Computed values

Formula; System; Method; Remark; Result
SiO2(101) (α-cristobalite, OSiMe3: 2.4 nm⁻², OH: 2.4 nm⁻²); "surface O atom (bonded to H and Si, and to Ga of the adsorbate; 3.4 Å below the adsorbate-free surface's top heavy atom) beside intact adsorbed GaMe3, areal coverage of 0.61 per square nanometer"; HSE06 ΔSCF on r²SCAN+rVV10 geometries; "its lab check passed, but had no case like this; one of several forms of this termination"; "oxygen 1s ionisation energy referred to the adsorbate-free surface's vacuum level after calibration against a single measured line 538.28 eV; XPS chemical shift of O 1s from the substrate component 1.05 eV"
(0001)-oriented α-Al2O3 with its surface hydroxylated to 15.3 bridging OH per nm²; "surface O atom (bonded to H and 2 Al, and to Al of the adsorbate; donating 2 H bonds to O; level with the adsorbate-free surface's top heavy atom) beside intact adsorbed AlMe, areal coverage of 0.73 per square nanometer"; r²SCAN ΔSCF on r²SCAN+rVV10 geometries; "its lab check passed, but had no case like this; at best metastable, as a reacted form is lower; a bond of the surface opens"; "oxygen 1s ionisation energy referred to the adsorbate-free surface's vacuum level after calibration against a single measured line 535.71 eV; XPS chemical shift of O 1s from the substrate component 1.47 eV; initial-state O 1s chemical shift referenced to the substrate signal 1.07 eV; core-hole screening contribution to the O 1s BE shift relative to the substrate signal 0.40 eV"
bare monoclinic HfO2(-111); "surface O atom (bonded to 2 Hf, and to Si of the adsorbate; 0.1 Å above the adsorbate-free surface's top heavy atom) beside reacted SiCl4 (split into Cl3Si (on Hf and O) and Cl (on Hf)), coverage 0.76 per nm²"; HSE06 ΔSCF on r²SCAN+rVV10 geometries; "its lab check passed, but had no case like this; other products may be lower"; "oxygen 1s ionisation energy referred to the adsorbate-free surface's vacuum level after calibration against a single measured line 537.03 eV; XPS chemical shift of O 1s from the substrate component 1.54 eV"
uncovered (111) face of CoSi2 with a terminal silicon–cobalt–silicon trilayer; "O atom (in OH; bonded to H, and to Si of the surface) of reacted EtCOOH (split into C3H5O (on Co and Si) and OH (on Si)), areal coverage of 0.91 per square nanometer"; PBEsol ΔSCF on r²SCAN+rVV10 geometries; "its lab check passed, but had no case like this; other products may be lower"; O 1s core-electron binding energy (CEBE) from E_F on a scale anchored to one measured line 531.27 eV
clean amorphous InGaZnO4; "surface O atom (bonded to O, Zn and In; 2.6 Å below the adsorbate-free surface's top heavy atom) beside reacted F2 (split into F (on Ga and Zn) and F (on Zn)), areal coverage of 0.86 per square nanometer"; HSE06 ΔSCF on r²SCAN+rVV10 geometries; "its lab check passed, but had no case like this; one small patch, and a learned potential made the glass; other products may be lower"; "oxygen 1s ionisation energy referred to the adsorbate-free surface's vacuum level after calibration against a single measured line 538.30 eV; XPS chemical shift of O 1s from the substrate component 2.25 eV"
clean NiSi(010) (Pnma setting, b the shortest axis); "O atom (in Cl3OW; bonded to W, and to Si of the surface) of reacted WOCl4 (split into Cl3OW (on Ni and Si) and Cl (on Si)), areal coverage of 0.89 per square nanometer"; r²SCAN ΔSCF on r²SCAN+rVV10 geometries; "its lab check passed, but had no case like this; the thin slab distorts; the surface is metastable, as it has a lower form; other products may be lower"; O 1s core-electron binding energy (CEBE) from E_F on a scale anchored to one measured line 530.71 eV
pristine RuAl(110); "O atom (in CO; bonded to C) of reacted COS (split into CO (on Ru) and S (on Al and Ru)), areal coverage of 1.00 per square nanometer"; RPBE ΔSCF on r²SCAN+rVV10 geometries; "its lab check passed, but had no case like this; other products may be lower"; O 1s core-electron binding energy (CEBE) from E_F on a scale anchored to one measured line 531.70 eV
bare Ru(0001); "O atom (in C3NiO3; bonded to C; O-C 1.17 Å; one of 2 alike) of the adsorbed product of the step Ni(CO)4 → Ni(CO)3* + CO*, coverage 0.99 per nm²"; PBEsol ΔSCF on r²SCAN+rVV10 geometries; "its lab check passed, but had no case like this; the product may have lower forms"; O 1s core-electron binding energy (CEBE) from E_F on a scale anchored to one measured line 531.32 eV